At the r2SCAN+rVV10 level, Br₄Cr₃I₃Te (space group P3m1) shows a density ρ of 5.14 g/cm^3, a formation energy with respect to competing phases of 21 meV atom⁻¹ and an atomization energy per atom of 2.99 eV atom⁻¹. According to r2SCAN+U+rVV10, BrCl₅CrMn₂ (space group P1) has a formation energy from the elements of -1.46 eV atom⁻¹.